Computed values

L12 TiCo$_{3}$ (Pm$\bar{3}$m), (110) biaxial strain, ε = -1.5% | DFT-PBEsol | average electron speed at the Fermi level: 2.440 10⁵ m/s | spin polarization near E$_{F}$: -20.53 % | maximum local spin moment: 0.225 Bohr magnetons | mean in-plane stress σ$_{∥}$ (positive = tensile): -4.402 GPa
LuBiC$_{3}$N$_{6}$ (R3) | DFT-PBEsol | calculated E$_{gap}$: 2.7 eV